Computed values

adsorbate-free Mo(110), surface Mo atom (bonded to 10 Mo, and to C and Mo of the adsorbate; level with the adsorbate-free surface's top heavy atom) beside the adsorbed product of the step Mo(CO)6 → Mo(CO)5* + CO*, adsorption density 0.89 nm⁻² by r²SCAN+rVV10 (remark: the product may have lower forms) → min. Mo-Mo bond distance 2.61 Å, length of the longest molybdenum–molybdenum bond 3.41 Å, bond length between surface Mo and adsorbate C 2.25 Å, bond length from surface Mo to adsorbate Mo 2.73 Å